Within r2SCAN+rVV10, the reaction Al(CH3)3(g) → Al(CH3)2* + CH3* (dissociative adsorption; Al(CH3)2 goes to the Sb atom and CH3 to the Ga atom) at two bonded surface atoms (bare Ga and bare Sb) on GaSb(110) clean surface (1.58 nm² simulation cell) is found to have a new Al-Sb bond length in the product of 2.65 Å and a new C-Ga bond length in the product of 1.98 Å.